Calculated properties

HgS₃Zr (R3̄c) / MACE-MPA-0 (machine-learned potential) (remark: without LO-TO splitting) / ω_max(Γ) 348 cm-1